Simulation summary

(010) NiPdSi2 surface [Pmc21, #26], 17.5 Å thick film by PBEsol -> mean distance to the nearest neighbour 2.326 Å, distance between the film's outermost nuclei 16.36 Å, shortest distance between two atoms 2.287 Å
CoAgAl2 [P4/mmm] by PBE -> net moment 0.14 μB per atom
(11-20) AlIn2P2As surface [P3m1, #156], 6.1 Å thick film by HSEsol -> electron affinity 4.65 eV
LiScTe4 [P21/c] by PBEsol -> shortest distance between two atoms 2.774 Å
Ti2HfCN2 [P3m1], neutral Hf vacancy, 24-atom cell, from the pure elements by PBE -> defect formation energy 4.92 eV
HfZrTiN3 [P3m1], (11-20) surface, 9.4 Å film by optB88-vdW -> density of states within about 0.2 eV of the Fermi level 0.400 states/eV per atom
(100) orthorhombic tungsten diphosphide surface, 9.5 Å thick film by PBEsol -> mean distance to the nearest neighbour 2.269 Å, distance between the film's outermost nuclei 8.133 Å, shortest distance between two atoms 2.166 Å
Li2AuGa [F-43m], (110) surface, 10.9 Å film by r2SCAN -> work function 3.88 eV